| crystal | space group | theory | result |
|---|---|---|---|
| C30H30ClNO6S | #1 | r2SCAN+rVV10 | absolute value of eQV_zz/h at the sulfur nucleus 7.29 MHz; highest S NQR frequency 3.64 MHz; principal EFG component Vzz at the Cl site 34.5 ×10²¹ V/m²; Cl quadrupolar asymmetry parameter ηQ 0.12; absolute value of eQV_zz/h at the chlorine nucleus 68.2 MHz; highest Cl NQR frequency 34.2 MHz |
| PuRb2CsBr6 | #14 | r2SCAN+U | absolute value of eQV_zz/h at the rubidium nucleus 7.97 MHz; highest Rb NQR frequency 4.14 MHz |
| Zn2CaK3F9 | #164 | r2SCAN meta-GGA | absolute value of eQV_zz/h at the zinc nucleus 0.748 MHz; highest Zn NQR frequency 0.224 MHz |
| NH4TlCl4 | #88 | r2SCAN+rVV10 | absolute value of eQV_zz/h at the chlorine nucleus 40.2 MHz; highest Cl NQR frequency 20.1 MHz |